Computed values

Compound  Symmetry  Case  Method  Remark  Result
interstitial B atom in the subsurface layers of the Si/Ti-terminated Ti$_{5}$Si$_{3}$(0001) slab  -  most stable subsurface site at depths of 2.15 to 4.3 Å, 2.1 B per nm²  RPBE on rescaled rev-vdW-DF2 geometries  the same calculation in rev-vdW-DF2 missed its lab check on pure metals  energy of absorption per B atom from BH$_{3}$ gas with release of 3/2 H$_{2}$ gas (negative if exothermic) -1.92 eV; energy relative to the B adatom -1.73 eV
uncovered (110) face of tantalum  -  gain peak (mostly the C-H stretch of CH bonded to two C and Ru) in the infrared difference spectrum (after less before, reacting groups only, field normal to the surface, 20 cm-1 line width) of the step RuCp2 → Ru(C5H5)* + C5H5*, 1.2 nm² per periodic cell  r2SCAN+rVV10  such values missed their lab check in r2SCAN+rVV10; the product may have lower forms  ν̃_harm 3235 cm-1
unpassivated clean GaN(10$\bar{1}$0) surface  -  reaction B(C2H5)3(g) → B(C2H5)2* + C2H5* (dissociative adsorption; B(C2H5)2 goes to the N atom and C2H5 to the Ga atom) at two top atoms that face each other across a trough (bare Ga and bare N), in-plane supercell area 1.32 nm²  RPBE//r2SCAN+rVV10  r2SCAN+rVV10 missed its lab check on barriers  ΔE‡ (from the adsorbed state) 0.60 eV; transition state energy with respect to the isolated reactants 0.84 eV; reverse activation energy 0.98 eV; overall kinetic barrier (largest cumulative energy climb between any state and a later one) 0.84 eV
ordered Mg$_{0.5}$Zn$_{0.5}$Se  P$\bar{4}$m2, no. 115  gadolinium substituting for magnesium (GdMg), ordered alloy, chemical potentials referenced to the elemental phases  r2SCAN+rVV10 with HSE06 band edges  the guest's 4f shell is frozen; not checked against measurements  defect formation energy E^f for a mid-gap Fermi level -0.83 eV; preferred defect charge q with the electron chemical potential at mid-gap 1 e
Si–H bond oxidation in SiH$_{3}$-H by aqueous H$_{2}$SO$_{5}$  -  concerted oxidation pathway, 3 extra explicit waters, 1 mol L⁻¹ pre-associated etchant  ωB97M-V/C-PCM//B3LYP-D4  this method missed its lab check; B3LYP-D4 and ωB97M-V disagree, so the saddle may be misplaced; probably too high, as this functional overestimates saddles with a long O-O bond  effective activation Gibbs energy at 25 °C (maximum rise above the lowest preceding minimum, reactants included) 160.2 kJ/mol; log10 of the reaction rate per bond in 1/s from the Eyring equation at 25 °C with the preassociated etchant complex at 1 M -15.3
amorphous indium gallium oxide with an atomic In:Ga ratio of 1:2  -  O atom (bonded to 2 In and 1 Ga; 2.78 Å from the defect) at interstitial H (charge +1; as a hydroxyl; nearest metals Ga at 2.4 Å, In at 2.8 Å, Ga at 2.8 Å, In at 3.0 Å and Ga at 3.1 Å)  r2SCAN  not checked against measurements; a learned potential made the glass; without the cell's charged background, about 0.2 eV higher per unit of positive charge; with the core hole its sign may differ  initial-state O 1s core-level binding energy shift relative to the O average in the defect-free film -0.33 eV; O 1s binding energy shift without final-state effects, relative to the same atom in the absence of the defect 0.28 eV
unpassivated Al(111) surface  -  reaction TaCl5 → TaCl4* + Cl* (dissociative adsorption), in-plane supercell area 1.10 nm²  RPBE//r2SCAN+rVV10  not checked against measurements  adsorption energy before reaction (negative if bound) 0.11 eV; reaction energy relative to the separated reactants -0.25 eV; reaction energy at the most stable site found, from separated reactants to product -0.50 eV
SiI adsorbed on Si-terminated TaSi2(10-12) precovered with 15.7 Si per nm²  -  1.53 nm² cell  rev-vdW-DF2  the surface itself rearranges; the layer rearranges into a lower form than its reference; the layer is metastable  net adsorbate charge (Bader partitioning of the electron density) -0.07 e; Δφ on adsorption 0.07 eV; highest adsorbate normal-mode frequency (harmonic approximation) 387 cm-1
clean Ni(111) single-crystal surface  -  ordered monolayer of the alkyne C10H18 (R-C≡CH → RCC* + ½ H2, R = octyl), molecules packed at 5.5 per nm², 2 to a cell  rev-vdW-DF2  this kind of calculation missed its lab check; such changes were mostly too negative  work-function modification Δϕ due to the coating -1.53 eV
clean θ-TaN(0001) (Ta-terminated)  -  ordered monolayer of the amine C4H11N (R-NH2 → RNH2*, R = butyl), molecules packed at 3.84 per nm², 2 to a cell  rev-vdW-DF2  not checked against measurements  Φ$_{bare}$ 5.26 eV
Si3≡C• dangling bond near the SiO$_{2}$/4H-SiC(1$\bar{1}$00) interface  -  1.2 Å into the 4H-SiC from interface 2, total charge 0, reaction: C• + H2 → C-H + H  RPBE  one path at one site in one model; the same calculation in HSE06 missed its lab check  E$_{TS}$ − E$_{IS}$ 1.01 eV; reverse activation energy 0.57 eV; reaction energy (negative = exothermic) 0.44 eV
HfAl$_{2}$O$_{5}$ in non-crystalline form  -  one triplet O2 molecule, at one cell's bottleneck, in a ring of 6 Al, 1 Hf and 7 O atoms, centred 1.85 Å from the nearest atom of the undisturbed glass, closest contact O to O 2.13 Å  r2SCAN on r2SCAN+rVV10 geometries  not checked against measurements; a learned potential made the glass; bonds of the glass change; the search can miss sites where the gas takes an electron or reacts; for the intact gas, which may also react with the glass; the gas is partly an ion, which semilocal DFT favours; some of the gas's spin passes to the glass; one of the path's saddles is unconfirmed, so the barrier may be too low; a lower path may be missing  permeation activation energy E$_{P}$ (maximum along the most favorable pathway through the glass, measured from the free gas) 5.00 eV; E$_{TS}$ − E$_{min}$ for diffusion (TS: highest point of the easiest path through the glass, min: lowest-energy site) 3.12 eV
non-polar orthorhombic (Pbcn) ZrO2 with Ba on 6.25% of the cation sites and Nb on 12.5% of the cation sites  -  stress-free, one quasi-random Zr26Nb4Ba2O64 cell  r2SCAN+rVV10  not checked against measurements  computed band-gap energy (counting any defect levels) 3.57 eV
amorphous InGaZnO$_{4}$ with 6.9 OH groups/nm²  -  N atom (in C4H12HfN2; bonded to 2 C and Hf) of the adsorbed product of the step O-H* + O-Hf(NMe2)3* → (O)2Hf(NMe2)2* + HNMe2 (earlier: Hf(NMe2)4 binds at O-H and loses NMe2 as HNMe2), adsorbed at an areal density of 0.86/nm²  r2SCAN on r2SCAN+rVV10 geometries  one small patch, and a learned potential made the glass; the surface is metastable, as it has a lower form; the product may have lower forms  net Bader charge of the nitrogen atom in the ground state -1.31 e; net Bader charge of the core-ionized nitrogen atom, core-hole charge included -1.20 e; Bader electrons gained by the adsorbate upon core-hole creation (overestimates the charge transfer) 0.24
amorphous indium gallium oxide with an atomic In:Ga ratio of 1:5  -  O vacancy holding one H (charge 0; as H on metal; the missing O was bonded to 4 Ga; nearest metals Ga at 1.9 Å, Ga at 2.1 Å, Ga at 2.5 Å, Ga at 2.5 Å and Ga at 2.6 Å)  LAK on r2SCAN geometries  not checked against measurements; a learned potential made the glass; it may ionize in a larger cell; this form is never the stable one in HSE06  In, Ga and H hyperfine-induced ESR width (SD of the full spectrum about its centre) 104.7 mT; rms width of the whole ESR spectrum from In, Ga and H hyperfine coupling with the dominant nucleus omitted 19.2 mT; spin-density participation ratio normalised to a cell of about 180 atoms 0.028
ordered ZnSe$_{0.25}$S$_{0.75}$  P$\bar{4}$3m, no. 215  niobium substituting for zinc (NbZn), alloy with ordered site occupancies, growth conditions best suited to forming the defect, μ_Nb − μ_Nb(elemental) = -0.54 eV, μ_Zn − μ_Zn(elemental) = -0.09 eV  r2SCAN with HSE06 band edges  an unsure finite-size correction; not checked against measurements  E$_{f}$(q = +3, E$_{F}$ = E$_{VBM}$) -0.72 eV
uncovered (111) face of rhodium  -  band of the Mo-Cl stretch of Cl bonded to Mo (one mode per cell) at the reacting site after the step MoO2Cl2 → MoO2Cl* + Cl*, 1.0 nm² per periodic cell  rev-vdW-DF2  not checked against measurements; the product may have lower forms  absolute IR intensity A per cell (E-field perpendicular to the surface) 34 km/mol
am-Ga$_{2}$O$_{3}$  -  O atom (bonded to 3 Ga; 3.89 Å from the defect) at interstitial H (charge +1; as a hydroxyl; nearest metals Ga at 2.5 Å, Ga at 2.5 Å, Ga at 2.8 Å, Ga at 2.9 Å and Ga at 3.2 Å)  HSE06 on r2SCAN geometries  such values missed their lab check; a learned potential made the glass; includes a lasting rearrangement of the glass  nuclear quadrupole coupling constant C_Q of ¹⁷O 4.53 MHz
RuH$_{2}$(PF$_{3}$)$_{4}$ + O$_{3}$ reaction RuH$_{2}$(PF$_{3}$)$_{4}$(g) + 4 O$_{3}$(g) → Ru(s) + 4 POF$_{3}$(g) + H$_{2}$(g) + 4 O$_{2}$(g)  -  -  CCSD(T) with measured sublimation enthalpies  -  change in enthalpy on reaction, ΔH, at 298 K -16.37 eV
unpassivated Si$_{0.5}$Ge$_{0.5}$(100), p(2×2) buckled-dimer reconstruction  -  etch step (*Ge)(*GeF)(*Si)SiF → (*Ge)(*Si)SiF2 + *Ge (F moving from its neighbour; once the site has reacted with 1 F2), A$_{cell}$ = 1.22 nm²  r2SCAN+rVV10  one random arrangement of the alloy  length of the new silicon–fluorine bond in the reaction product 1.60 Å
Be-doped polar orthorhombic ZrO$_{2}$ (Pca2₁) with Be on 3.12% of cation sites and charge-compensating vacancies on 1.56% of O sites  -  lattice-matched to the polar phase's (111) plane under 0% biaxial strain, own minimum-energy orientation, cation disorder from a single Zr$_{31}$BeO$_{63}$ SQS  r2SCAN+rVV10  -  average volume per cation 33.89 Å³; in-plane film stress, averaged over the two in-plane directions (tensile > 0) -0.4 GPa
bilayer GaS (parallel, AbbA BccB → AbbA CaaC sliding)  -  P$_{⊥}$ = 4 GPa, sites bottom → top, anions uppercase  rev-vdW-DF2  not checked against measurements  FK-model line energy of a shear stacking boundary 1.219 eV/nm; Frenkel-Kontorova tensile soliton energy 1.964 eV/nm; tensile soliton width (Frenkel-Kontorova model) 3.85 nm
the aqueous cleavage of the Si-N bond of SiF3-NHSiH3 (a cluster model of silicon nitride) by water  -  4 further explicit waters, in pure water, associative path  ωB97M-V/C-PCM//B3LYP-D4  this method missed its lab check  Gibbs free energy of association of the separated reactants into the reactant complex at 25 °C 28.6 kJ/mol; G(first intermediate, adduct) − G(separated reactants) at 25 °C 21.8 kJ/mol; ΔG(separated reactants → adduct Int2) at 25 °C 22.3 kJ/mol; free energy of the H-transfer transition state TS3 relative to the isolated reactants at 25 °C 19.1 kJ/mol; relative free energy ΔG of the adduct INT3 at 25 °C with the separated reactants as reference -5.7 kJ/mol; relative free energy of the product complex (PC) at 25 °C, with the sum of the isolated reactants set to zero -37.4 kJ/mol
wz-ZnO(10$\bar{1}$0) (bare, then O exchanged for 2 Cl, 1.5/nm²)  -  recoil ejection of Zn from the surface, 0 K, 1.34 nm² cell, Zn kicked outward along the normal, 2 Zn-O and 2 Zn-Cl bonds to the surface, 2.85 Å below the topmost atom  HSE06 on r2SCAN geometries  not checked against measurements  frozen-geometry removal energy E$_{rem}$ of neutral Zn 7.69 eV
Ge vacancy near the GeO$_{2}$/Ge(001) interface  -  depth 5.1 Å in Ge (interface 1), site coordinated by 4 Ge  TASK  one site in one model; one charge is only metastable; a nearby site is lower; a lower state of another sort isn't counted; not converged with the cell's size; the same calculation in HSE06 missed its lab check  defect level (-3/-4) above E$_{V}$ of germanium 1.01 eV
non-crystalline In–Ga–Zn oxide with [In]:[Ga]:[Zn] = 3:1:2  -  O atom (of those within 4 Å) whose 1s level changes most at an O vacancy (charge +2)  HSE06 ΔSCF on r2SCAN geometries  not checked against measurements; a learned potential made the glass; some sites aren't minima in HSE06; some sites include a lasting rearrangement of the glass  1σ of the O 1s CLS (N = 29 sites) 0.39 eV
layered hexagonal (held flat) ZnO with Se on 8.33% of the anion sites  -  stress-free, Zn48O44Se4 cell  r2SCAN+rVV10  -  average Bader charge of Zn 1.27 e; average Bader charge of O -1.30 e; average Bader charge of Se -0.87 e
gaseous SnCl3(OH)  -  name: trichloro(hydroxo)tin  binary-encounter-Bethe (BEB) theory on G0W0 levels//ωB97X-D3(BJ)  not checked against measurements  total ionisation cross section σ$_{ion}$ for 200 eV electrons 11.2 Å²; total ionisation cross section σ$_{ion}$ for 500 eV electrons 6.49 Å²; total ionisation cross section σ$_{ion}$ for 1000 eV electrons 3.91 Å²
GaF$_{3}$(01$\bar{1}$2) at its fivefold site  -  reaction Ga* + 3 F* + NH3(g) → Ga vacancy + GaF2(NH2)(g) + HF(g) at a top Ga atom (originally bonded to 5 F), 2.01 nm² slab cell  ωB97M-V//r2SCAN+rVV10  r2SCAN+rVV10 missed its lab check on which materials etch  overall reaction energy per atom removed 4.76 eV
HfO$_{2}$ on In$_{2}$O$_{3}$ (both amorphous)  -  Hf atom (bonded to 6 O at 2.02 to 2.26 Å; 3.1 Å from the defect's centre; 3.6 Å into the amorphous HfO2 from the interface) at an O vacancy with added S (charge +6; 2.2 Å into the amorphous HfO2 from the interface) in a stack  PBEsol ΔSCF on HSE06 geometries  atoms' shifts narrowly missed their lab check; one small model of the interface; includes a wider rearrangement of the stack; the frozen core made Hf's shifts 21% too large in test molecules  XPS binding-energy shift of Hf 4f from the same atom's defect-free value 0.99 eV; ΔE$_{B}$^initial(Hf 4f) vs. the same atom without the defect 1.06 eV; final-state term of ΔE$_{B}$(Hf 4f) relative to the same atom in the defect-free model -0.07 eV
reactant complex of the gas-phase abstraction Rh(EtCp)(chd) + CH3 → Rh(cyclo[C(CH2CH2)CHCHCHCH])(chd) + CH4  -  doublet; chd: 1,3-cyclohexadiene  ωB97X-D3(BJ)  -  ΔS with respect to the free reactants at 298 K and 1 bar -107.5 J/(mol K); Hirshfeld partial charge summed over the first reactant's atoms 0.00 e; α minus β electron population on the first reactant's atoms 0.03
O monovacancy near the interface of HfO$_{2}$-capped, Ga-terminated GaAs(001)  -  3.5 Å into the amorphous HfO2 from interface 2, the lower cation-terminated (001) face of GaAs against HfO2, at a site bonded to 2 Hf, Fermi level at the VBM of GaAs, against O2 molecules  r2SCAN  one site in one model; not checked against measurements  formation energy (q = +1) 4.72 eV